First-principles data

| crystal | method | remark | segregation energy referenced to the solute's lowest-energy site in bulk Rh (negative values favor segregation) [eV] |
|---|---|---|---|
| grain-boundary diffusion of Ta in the fcc Rh Σ5 (001) twist boundary | DFT-r2SCAN | this method missed its lab check | -0.18 |